{"compound": "Sr4SiGeO8", "space_group": "Pc", "method": "DFT-r2SCAN", "ΔE_mix vs. P21/c Sr2SiO4 and P21/c Sr2GeO4 [meV/atom]": 4.416}